{"compound": "the reaction SiHN(CH3)2* → SiN(CH3)2* + H* on Si-terminated NiSi2(111)", "method": "r²SCAN+rVV10//rev-vdW-DF2", "remark": "the same calculation in rev-vdW-DF2 missed its lab check", "activation energy from the adsorbed reactant [eV]": 0.59}
{"compound": "oxygen vacancy in amorphous Ga–Zn–O (Ga:Zn = 2:1)", "system": "168-atom sample no. 5", "method": "HISS + transition-state theory with r²SCAN prefactors", "remark": "a learned potential made the glass; not checked against measurements; a lower path may be missing", "log10 of the defect diffusion coefficient in cm²/s at 100 °C, with the Fermi level at the CBM and trapping at charge 0": -36.4, "log10 of the defect diffusion coefficient in cm²/s at 200 °C, with the Fermi level at the CBM and trapping at charge 0": -28.9, "log10 of the defect diffusion coefficient in cm²/s at 300 °C, with the Fermi level at the CBM and trapping at charge 0": -24.1, "log10 of the defect diffusion coefficient in cm²/s at 400 °C, with the Fermi level at the CBM and trapping at charge 0": -20.7}
{"compound": "CaTiO₃ crystallized in a perovskite lattice", "system": "(111) film clamped to the lattice of SrRuO3, space group Pc", "method": "DD-PBE0 on r²SCAN+rVV10 geometries", "remark": "not checked against measurements", "calculated band gap [eV]": 4.1}
{"compound": "bare TiN (100) substrate", "system": "C atom (bonded to 2 H, C and Si) of intact adsorbed Si(nPr)Cl3, coverage 0.86 per nm²", "method": "r²SCAN on r²SCAN+rVV10 geometries", "remark": "at best metastable, as a reacted form is lower; a bond of the surface opens; the hole is probably overscreened in this small cell", "Bader charge on core-ionised C, counting the hole's positive charge [e]": -1.33, "increase in the adsorbate's Bader electron population with the core hole (an overestimate of the charge transfer)": 0.47}
{"compound": "bare Ru(0001)", "system": "reaction AlCl3 → AlCl2* + Cl* at a full inhibitor layer of aniline (bound by aniline → C6H6N* + ½ H2; 1.9 per nm²), less one molecule per cell,, 1.57 nm² cell, gas at 10 Pa", "method": "transition-state theory on rev-vdW-DF2//r²SCAN+rVV10", "remark": "not checked against measurements; with estimated vibrations", "log10 of the surface reaction rate constant relative to the adsorbed state, k in s⁻¹, T = 250 °C": 12.3}
{"compound": "zinc blende GaAs", "space_group": "F4̄3m, cubic", "system": "Ge replacing Ga (GeGa), with the pure elements as reservoirs", "method": "r²SCAN with HSE06 band edges", "remark": "not checked against measurements", "formation energy for EF in the middle of the band gap [eV]": 1.14, "defect charge state q (EF at midgap) [e]": 1}
{"compound": "amorphous phosphosilicate with a 1:8 phosphorus-to-silicon atom ratio (represented by Si₃₂P₄O₇₄)", "system": "one Kr atom", "method": "r²SCAN on r²SCAN+rVV10 geometries", "remark": "not checked against measurements; the glass is a bond-switching model", "median over 5 cells of the minimum solution energy (relative to the free gas, negative if bound) [eV]": 0.01}
{"compound": "(001)-oriented monoclinic ZrO₂ on amorphous SiO₂", "system": "O atom (bonded to 2 Zr at 1.93 to 1.95 Å with an angle of 155°; 0.7 Å into the monoclinic ZrO2 from the interface) in a stack", "method": "HSE06", "remark": "one small model of the interface", "q_IAO(O) in the ground state [e]": -0.69}
{"compound": "hexagonal GaN", "system": "Au replacing Ga (AuGa), in its lowest form at each charge", "method": "HSE06", "remark": "not checked against measurements", "hydrostatic strain-induced shift in formation energy for charge state q = +1 at ΔV/V = -1.5%, with EF at the valence band maximum [meV]": 148, "hydrostatic strain-induced shift in formation energy for charge state q = +1 at ΔV/V = +1.5%, with EF at the valence band maximum [meV]": -143, "ΔE_form (-2% biaxial strain, (001) plane, q = +1, EF at VBM) [meV]": 334, "ΔE_form (+2% biaxial strain, (001) plane, q = +1, EF at VBM) [meV]": -204, "formation energy at -1% strain under [100] uniaxial stress relative to the unstrained crystal, charge state +1, energetically most favourable orientation, Fermi level at the valence band maximum [meV]": 93, "formation energy at +1% strain under [100] uniaxial stress relative to the unstrained crystal, charge state +1, energetically most favourable orientation, Fermi level at the valence band maximum [meV]": -23}
{"compound": "a-Si₃N₄ surface bearing 4.3 NH₂ groups and 4.3 NH groups per nm²", "system": "reaction Mo(CO)6 → MoC6O6(NH2)* (in which the surface's Si-N bond parts, with what it took from the surface in brackets) at a full inhibitor layer of CF3COOH (bound by CF3COOH + NH2* → C2O2F3* + NH3; 3.4 per nm²), 1.16 nm² cell, gas at 10 Pa", "method": "transition-state theory on r²SCAN+rVV10", "remark": "not checked against measurements; its edge-sharing tetrahedra may be unusually reactive; one patch of a glass that a learned potential made; the slab has a lower form; with estimated vibrations", "log10 of the net rate per site in s⁻¹ at 150 °C, ignoring competing reactions": -19.7, "log10 of the net rate per site in s⁻¹ at 250 °C, ignoring competing reactions": -16.0, "log10 of the net rate per site in s⁻¹ at 350 °C, ignoring competing reactions": -13.5}
{"compound": "Si at the (114)[11̄0] Σ9 STGB of bcc Mo", "system": "substituting for Mo, 4.75 solute atoms per nm²", "method": "LAK + Landauer transport", "remark": "the same calculation in r2SCAN missed its lab check on pure metals' clean boundaries", "added area-specific resistance vs. the undoped boundary [fΩ m²]": 0.46, "area-specific resistance [fΩ m²]": 1.42, "average reflection probability R [%]": 62.7, "Landauer conductance per unit area [×10¹⁵ S/m²]": 0.4425}
{"compound": "CsCl-type OsAl", "system": "r2SCAN structure", "method": "r2SCAN", "average carrier speed at the Fermi level [×10⁵ m/s]": 8.43}
{"compound": "EtSH adsorbed on hydroxylated wurtzite ZnO(0001), with 5.6 bridging OH per nm²", "system": "coverage 0.92 per nm², intact", "method": "r²SCAN+rVV10", "remark": "not checked against measurements; the slab has an unscreened polarization field; at best metastable, as a reacted form is lower in r2SCAN+rVV10; a bond of the surface opens", "Ead (negative values indicate attraction to the surface) [eV]": -0.70}
{"compound": "substitutional nitrogen impurity (N_O) in amorphous In-Ga-Zn-O of composition In:Ga:Zn = 3:2:1", "system": "at an O site originally bonded to Ga at 1.98 Å, Ga at 2.11 Å, In at 2.12 Å, In at 2.19 Å", "method": "HISS", "remark": "a learned potential made the glass; not checked against measurements, and a related check on crystals missed; one site in one model", "(+/−) level's depth below the conduction band minimum [eV]": 1.51, "(+/−) level relative to the valence band maximum [eV]": 1.80}
{"compound": "amorphous In-Ga-Zn oxide (In:Ga:Zn = 1:1:2)", "system": "O atom (bonded to 1 In, 1 Ga and 2 Zn; 2.39 Å from the defect) at an O vacancy holding one H (charge -1; as H on metal; the missing O was bonded to 1 In, 1 Ga and 2 Zn; nearest metals In at 1.7 Å, In at 2.1 Å, Zn at 2.2 Å, Ga at 2.7 Å and Zn at 3.2 Å)", "method": "r2SCAN", "remark": "such values missed their lab check; a learned potential made the glass; metals trap two of the electrons, and in HSE06 such forms are almost never as stable as charge +1; includes a lasting rearrangement of the glass", "electric quadrupole coupling constant C_Q of the O-17 nucleus [MHz]": 3.22, "quadrupolar asymmetry parameter ηQ": 0.35}
{"compound": "amorphous SiO₂ with 4.1 OH groups per square nanometer", "system": "reaction O-H* + O-GaMe2* → (O)2GaMe* + CH4 (later ligand exchange; following O-H* + GaMe3 → O-GaMe2* + CH4; the grafted Ga is bonded to one O and one OH of the surface), 1.45 nm² cell", "method": "r²SCAN+rVV10", "remark": "one patch of a glass that a learned potential made", "ZPE contribution to the activation energy [eV]": -0.13, "ZPE correction to the reaction energy, with separated products as the final state [eV]": -0.04}
{"compound": "Re", "space_group": "P6₃/mmc, hexagonal", "system": "Hf_Re at the (0001) I2 stacking fault", "method": "r2SCAN", "remark": "not checked against measurements", "ΔE_seg (site adjacent to the fault plane, nearest position, negative = segregation favored) [eV]": -0.731}
{"compound": "low-density non-crystalline InGaZnO₄ (mass density 5.24 g/cm³)", "system": "Ga atom (bonded to 4 O; 2.78 Å from the defect) at an O vacancy holding one H (charge -1; as H on metal; the missing O was bonded to 2 In and 2 Zn; nearest metals In at 1.7 Å, Zn at 1.8 Å, In at 2.1 Å, Zn at 2.3 Å and Ga at 3.4 Å)", "method": "HSE06 on r²SCAN geometries", "remark": "such values missed their lab check; a learned potential made the glass; it may ionize in a larger cell; metals trap two of the electrons, and in HSE06 such forms are almost never as stable as charge +1", "NQCC C_Q for Ga-71 [MHz]": 26.5}
{"compound": "cubic GaP", "system": "Ge replacing P (GeP), charge -1, no free-carrier scattering, 1e20 defects/cm³", "method": "HSE06 (partly with r²SCAN force constants) + T-matrix and Boltzmann transport", "remark": "the same calculation in r2SCAN missed its lab check on dopants that give free carriers; the defect's scattering is probably a little low", "reduction in lattice thermal conductivity at room temperature [%]": 44, "added lattice thermal resistivity Δ(1/κL) at room temperature [m K/kW]": 6.8}
{"compound": "SiClN(CH₃)₂ adsorbed on the Si-terminated C54 TiSi₂(111) surface", "method": "rev-vdW-DF2", "remark": "this method missed its lab check", "formation energy referenced to gas-phase CH₄, NH₃, SiH₄, HCl and H₂ [eV]": -0.20}
{"compound": "Si(111):H", "system": "reaction SiCl2(g) + H* → SiHCl2* (insertion in a surface bond) at a surface Si atom, 1.15 nm² cell", "method": "transition-state theory on ωB97M-V//r²SCAN+rVV10 with a CCSD(T) cluster correction", "remark": "not checked against measurements", "log10(rate/s⁻¹) per free site from the gas at 1 Torr, 400 °C": -1.0, "log10(rate/s⁻¹) per free site from the gas at 1 Torr, 600 °C": -0.3, "log10(rate/s⁻¹) per free site from the gas at 1 Torr, 800 °C": 0.1, "log10(rate/s⁻¹) per free site from the gas at 1 Torr, 1000 °C": 0.4, "log10 of the rate constant in s⁻¹ from the adsorbed state at 400 °C": 8.2, "log10 of the rate constant in s⁻¹ from the adsorbed state at 600 °C": 9.0}
{"compound": "pair of neutral Na and Rb atoms in vacuum", "system": "lowest electronic state found, classical scattering by the repulsive part of the potential, by centre-of-mass energy", "method": "scalar-relativistic CCSD(T)", "remark": "not checked against measurements", "σMT(E = 100 eV) [Å²]": 3.43, "σMT(E = 300 eV) [Å²]": 1.88, "σMT(E = 1000 eV) [Å²]": 0.925, "σMT(E = 3000 eV) [Å²]": 0.416}
{"compound": "gas-phase dissociation NiCl2(OMe2) → NiCl2 + Me2O", "method": "ωB97M-V//ωB97X-D3(BJ)", "remark": "not checked against measurements", "0 K bond dissociation energy [eV]": 0.91}
{"compound": "SiFN(CH₃)₂ adsorbed at the Si-terminated (011) face of MnP-structured RhSi, with axes b < a < c", "method": "rev-vdW-DF2", "remark": "this method missed its lab check", "formation energy referenced to gas-phase CH₄, NH₃, SiH₄, HF and H₂ [eV]": -1.71}
{"compound": "shandite-type Pd₃Tl₂S₂", "system": "r2SCAN structure", "method": "HSE06", "average carrier speed at the Fermi level [×10⁵ m/s]": 5.43}
{"compound": "the gas-phase reaction Sc(iPr)3 → Sc(iPr)2 + iPr", "method": "r²SCAN-D4//PBE0-D3(BJ)", "remark": "not checked against measurements", "bond-breaking enthalpy at 298 K [kJ/mol]": 244.7}
{"compound": "gas-phase CuCl⁺ production via e⁻ + CuCl(N₂) → CuCl⁺ + N₂ + 2e⁻", "method": "B2GP-PLYP-D3(BJ)//ωB97X-D3(BJ)", "remark": "not checked against measurements", "thermochemical threshold at 0 K [eV]": 11.29}
{"compound": "gaseous CoCl2(PMe3)", "system": "name: dichloro(trimethylphosphine)cobalt", "method": "ωB97M-V without VV10//ωB97X-D3(BJ)", "remark": "not checked against measurements", "static isotropic electronic polarizability α_iso [Å³]": 17.8}
{"compound": "Si₃₀C₁₀O₅₅H₃₀ model of organosilicate glass (SiCOH) with a methyl-to-silicon ratio of 1:3", "system": "reaction Si-O + HCl → Si-Cl + H-O of one molecule with one Si-O bond, mean over 3 typical bonds", "method": "r²SCAN+rVV10", "remark": "this method missed its lab check on reaction energies; the glass is a bond-switching model", "ΔE_rxn (vs. free molecule + empty glass, negative = favourable) [eV]": 0.91}
{"compound": "C₆H₅O₂⁻ in water", "system": "singlet, protonated at phenolic O; ligand, in any protonation state: catecholate", "method": "ωB97M-V/SMD//B3LYP-D4 with no outer waters", "E(HOMO) [eV]": -7.154, "lowest unoccupied molecular orbital (LUMO) energy (state may be diffuse) [eV]": 1.210, "continuum solvation free energy ΔG_solv [kJ/mol]": -247.5, "dipole moment about the center of mass [D]": 6.09}
{"compound": "rhombohedral BaTiO₃", "space_group": "R3m, rhombohedral", "system": "Cl interstitial defect (Clᵢ), with the pure elements as reservoirs", "method": "rev-vdW-DF2 with HSE06 band edges", "remark": "a lower state may be missing; the guest may have taken a host atom's site; not checked against measurements", "formation energy for EF in the middle of the band gap [eV]": 3.44, "defect charge state q (EF at midgap) [e]": 1}
{"compound": "non-crystalline AlN", "system": "reaction Al-N + HCl → Al-Cl + H-N of one molecule with one Al-N bond, at one 1.86 Å bond picked for a low transition state and for a low product, with the attacked Al bonded to 4 N, and the leaving N to 4 Al at angles of 86°, 107° and 162° to the bond, in the product", "method": "r²SCAN+rVV10", "remark": "a learned potential made the glass; other bonds change too; the molecule falls apart with no barrier; the attacked bond doesn't fully break", "partial charge of the attacked aluminum from Bader analysis [e]": 2.40, "atoms-in-molecules (AIM) net charge of the leaving nitrogen [e]": -2.16, "Bader charge of the chlorine from the molecule [e]": -0.93, "atoms-in-molecules (AIM) net charge of the transferred hydrogen [e]": 0.45}